When Sb4Te3 in R-3m is calculated with r2SCAN+rVV10, the bulk modulus is 34 GPa.
When Ni5Ir in C2/m is calculated with DFT (r2SCAN), the volume is 11.3 Å³ per atom.
We ran DFT (r2SCAN) on the (301) face of Ag$_3$Mg$_4$F$_{12}$ in No. 204 and found that its surface energy is 0.68 J/m².
We ran DFT (r2SCAN) on L12 TiCo$_3$ and found that its shear modulus is 63 GPa and its Young's modulus is 172 GPa.
When Ti$_4$SnSb in No. 187 (double counting: fixed, bands: r2scan, kelvin: 600) is calculated with r2SCAN+DMFT at 600 K with a fixed double counting, the magnetic ions' share of the states at the poorer edge of the gap by DMFT, taken as 0 if there is no gap or a wide band sets it is 0.00 %.
When ScMn3Rh3P4 in P-6m2 is calculated with DFT (r2SCAN), the bulk modulus is 140 GPa.
We ran G₀W₀@r2SCAN on cubic scandium(III) oxide and found that its calculated least direct gap by G0W0 with spin-orbit coupling is 6.48 eV and its calculated excess of the least direct gap over the band gap by G0W0 with spin-orbit coupling is 0.00 eV.
When Ba$_2$ScCl$_7$ in No. 4 is calculated with hybrid DFT (HSE06), the calculated least direct gap is 5.06 eV.
We ran derived from the RPA on a second structure type (on r2SCAN's orbitals) on YNiSb in F-43m and found that its absolute RPA energy difference from the ZrBeSi-type form is 95 meV per atom.
When LiBi2Cl7 in P-1 is calculated with hybrid DFT (HSE06), the calculated least direct gap is 4.46 eV.
We ran DFT (r2SCAN) on Zr$_4$IrGa in No. 124 and found that its shear modulus is 26 GPa and its Young's modulus is 72 GPa.
We ran DFT (r2SCAN) on Fe$_4$Al$_3$Si in No. 123 (spin polarization neglected) and found that its shear modulus is 130 GPa and its Young's modulus is 324 GPa.